Computed values

formula, symmetry, case, functional, result
InZn₂AgO₄, I4̄2m, -, TM, mean atomic volume 14 Å³ per atom
Mg₃BN₃, P4/mmm, "(001) biaxial strain, ε = +3%", HSE, calculated smallest direct gap 1.198 eV
Heusler HfPd2Sn, Fm-3m, -, r²SCAN, mean atomic volume 18 Å³ per atom
SiSbTe₃, R3̄, -, r²SCAN, effective mass of electrons 0.14 m₀